Calculated properties

[r2SCAN] C (Fd-3m), in uniaxial strain normal to (100), lateral lattice held (remark: past the first instability in r2SCAN): length of the most stretched C–C bond at 33% tensile strain = 1.727 Å, length of the most stretched C–C bond at 36% tensile strain = 1.745 Å, length of the most stretched C–C bond at 39% tensile strain = 1.764 Å, length of the most stretched C–C bond at 42% tensile strain = 1.783 Å, length of the most stretched C–C bond at 45% tensile strain = 1.802 Å